Computed values

At the TASK level, ordered MoSe1.5Te0.5 (space group No. 187) shows a harmonic average of the effective mass of holes over crystal directions of 0.876 m0.

According to PBEsol, ordered Mg0.2Cd0.8S0.8Te0.2 (space group No. 119) (remark: doubtful) has a harmonic average of the effective mass of holes over crystal directions of 0.551 m0.